| crystal | symmetry | theory | density ρ [g cm⁻³] | energy relative to competing phases [meV atom⁻¹] |
|---|---|---|---|---|
| CeFeInCl6 | P42nm | r2SCAN+U | 3.24 | 98 |